Compound & Symmetry & System & Method & Remark & Result \\
\hline
reaction Ti(cyclo[CCHCHCHCH])(CH3)2(Cp)* → Ti(CH3)2(Cp)* + cyclo[CCHCHCHCH]* on Al-terminated Al3Ti(110) & - & - & RPBE//rev-vdW-DF2 & this method puts whole depositions too far uphill & surface reaction energy ΔE, each adsorbate in its own cell 0.21 eV \\
slab model of the orthorhombic Pca21 ZrO$_{2}$ (110) surface (free-standing, 8 cation layers) & - & biaxially strained by +1.5%, bare surfaces, polar axis [001] & r2SCAN+rVV10 & not checked against measurements & in-plane normal stress of the equally strained bulk along the 5.16 Å lattice vector (positive in tension) 6.09 GPa; in-plane stress perpendicular to the 5.16 Å cell edge in the bulk crystal at the same strain (tensile positive) 5.66 GPa; in-plane shear stress along the 5.16 Å cell axis (absolute value, bulk reference at the same strain) 0.03 GPa; longitudinal surface stress along the 5.16 Å edge of the surface cell (negative if compressive) -2.34 N/m; transverse surface stress (90° to the 5.16 Å cell axis, tensile > 0) 0.66 N/m; absolute shear surface stress along the 5.16 Å lattice vector 0.01 N/m \\
vacancy of Te beside a vacancy of Te across the layer in free-standing monolayer 2H-WTe2 & - & - & r2SCAN+rVV10 with spin–orbit coupling & such values missed their lab check & E(−/0) - E$_{VBM}$ 0.90 eV; E$_{CBM}$ - E(−/0) -0.05 eV; (0/-1) charge transition level relative to the vacuum level -3.69 eV; E(2−/−) - E$_{VBM}$ 1.40 eV; E$_{CBM}$ - E(2−/−) -0.54 eV; (-1/-2) charge transition level relative to the vacuum level -3.19 eV \\
amorphous In-Zn oxide (In:Zn = 1:5) & - & O atom (bonded to 4 Zn; to 5 Zn without the defect; 3.43 Å from the defect) at interstitial H (charge +1; as a hydroxyl; nearest metals Zn at 2.4 Å, Zn at 2.4 Å, Zn at 2.6 Å, Zn at 2.7 Å and Zn at 2.7 Å) & LAK on r2SCAN geometries & such values missed their lab check; a learned potential made the glass & oxygen-17 quadrupolar coupling C_Q 1.68 MHz \\
C$_{6}$H$_{6}$(ad) → cyclo-CCHCHCHCHCH(ad) + H(ad) on molybdenum (321) & - & - & r2SCAN+rVV10//rev-vdW-DF2 & not checked against measurements & surface reaction energy ΔE, each adsorbate in its own cell -0.22 eV \\
alpha-quartz SiO$_{2}$ & P3$_{2}$21, trigonal & H interstitial complexed with a native O interstitial, charge 0, spin 1/2, about C1 symmetry, nucleus: O with 1 H at 0.98 Å and 1 Si at 1.95 Å, part of the defect and with the most spin & HSE & - & oxygen-17 hyperfine interaction tensor eigenvalue closest to zero 72.2 MHz; intermediate-magnitude principal value of the ¹⁷O hyperfine tensor 73.4 MHz; ¹⁷O A-tensor eigenvalue of largest magnitude -289 MHz; core correction A$_{1c}$ to the ¹⁷O Fermi-contact hyperfine coupling 102 MHz \\
clean TiC(100) & - & butanethiol adsorbed, 1.21 nm² of surface per supercell & optB88-vdW//r2SCAN+rVV10 & not checked against measurements & molecular adsorption energy (negative if bound) -1.07 eV \\
complexation of aqueous [Ge(OH)$_{4}$] by H$_{4}$SiO$_{4}$ to form [Ge(H$_{3}$SiO$_{4}$)(OH)$_{3}$] with loss of H$_{2}$O & - & ligand, in any protonation state: silicate & LC-ωPBE-D3(BJ)/SMD//B3LYP-D4 with no outer waters & not checked against measurements, and ωB97M-V/SMD's mean absolute error on binding constants is 8.1 log units & log K at 25 °C -0.3 \\
TiN(111), with a full layer of O in the places of the next N, after adsorbing 6.5 F per nm² & - & periodic surface cell, 0.93 nm² in area & r2SCAN+rVV10 & a rebuilt layer, which a real surface needn't reach & mean Bader charge per added fluorine atom bonded to 1 Ti -0.58 e; average F–Ti bond length of added F bonded to 1 Ti 1.747 angstrom \\
reaction OH* → H* + O* on Si-terminated tetragonal MoSi2(112) precovered with 12.1 O per nm² & - & slab area 1.24 × 10⁻¹⁴ cm² per cell & harmonic transition-state theory on rev-vdW-DF2 & this method missed its lab check on clean surfaces' barriers; the surface itself rearranges; the layer rearranges into a higher form than its reference, and a lower one may exist; the layer has a lower arrangement that the search missed; the barrier may be too high, as the path starts above the reactants' lowest state; may include a further rebuilding of the surface & decadic logarithm of the forward rate coefficient in s⁻¹ at 200 °C -6.8; decadic logarithm of the forward rate coefficient in s⁻¹ at 300 °C -3.4; decadic logarithm of the forward rate coefficient in s⁻¹ at 400 °C -1.0; log₁₀(k_−1/s⁻¹), reverse step, per site with θ = 1 for each reacting adsorbate, T = 300 °C 2.7 \\
Chevrel-phase LaMo$_{6}$S$_{8}$ & - & r2SCAN-relaxed structure & r2SCAN + Boltzmann transport with a constant mean free path & not checked against measurements & orbital magnetoresistance with the field perpendicular to the current (three-axis average, field × mean free path = 100 T nm) 1.3 %; orbital magnetoresistance with the field perpendicular to the current (three-axis average, field × mean free path = 1000 T nm) 35 %; longitudinal orbital MR (three-axis average, field × mean free path = 100 T nm) 0.55 %; longitudinal orbital MR (three-axis average, field × mean free path = 1000 T nm) 18 % \\
clean Ru(0001) surface & - & C atom (bonded to O and 2 C, and to Ru of the surface; C-O 1.42 Å, C-C 1.44 to 1.50 Å, C-surface Ru 2.11 Å) of intact adsorbed hexafluoroacetylacetone (enol), surface coverage 0.99 nm⁻² & RPBE ΔSCF on r2SCAN+rVV10 geometries & its lab check passed, but had no case like this & C 1s core-level binding energy (CLBE, Fermi-level reference, aligned to one measured peak) 285.83 eV \\
orthorhombic (Pca2_1) Hf$_{0.5}$Zr$_{0.5}$O$_{2}$(001) ferroelectric capacitor with Mo(110) electrodes at zero bias & - & 8 cation planes thick, ordered alloy, bcc Mo strained to fit the film, abrupt single-domain model, polarization counted from cubic fluorite, with 1/2 O added and 1/2 H added for each outermost cation at its top interface, at the top electrode & LDA on r2SCAN+rVV10 geometries & the same calculation in r2SCAN+rVV10 missed its lab check; includes any change in the interface's bonding & change in electron barrier height on polarisation reversal (pointing away from the electrode minus towards it) 0.27 eV \\
β-Ga$_{2}$O$_{3}$ & C2/m, monoclinic & Pd$_{i}$ diffusion, path: the lowest for long-range travel along one line, charge 0 & r²SCAN & not checked against measurements & activation energy for migration 0.45 eV; migration volume (positive if pressure raises the barrier) -1.0 Å^3; slope of migration energy vs. tensile biaxial strain in the (001) plane 17 meV/%; strain coefficient of the migration energy under uniaxial tension along [100] -5 meV/% \\
protolysis transition state (WCl5 + (CH3)2NNH2 → W(CH3N(CH3)NH)Cl4 + HCl, gas phase) & - & doublet path & ωB97X-D3(BJ) & - & incipient H–Cl bond distance 1.47 angstrom; BO_Mayer(H–Cl) of the forming bond 0.63 \\
low-density a-InGaZnO$_{4}$ (ρ = 5.24 g/cm³) & - & Zn atom (bonded to 3 O and 1 H; to 4 O without the defect; 1.73 Å from the defect) at an O vacancy holding one H (charge +1; as H on metal; the missing O was bonded to 2 Ga and 1 Zn; nearest metals Ga at 1.7 Å, Zn at 1.8 Å, Ga at 2.8 Å, Zn at 3.4 Å and Ga at 3.7 Å) & HSE06 on r2SCAN geometries & such values missed their lab check; a learned potential made the glass; the structure isn't a minimum in HSE06; includes a lasting rearrangement of the glass & ⁶⁷Zn NMR quadrupolar coupling parameter C_Q 29.4 MHz \\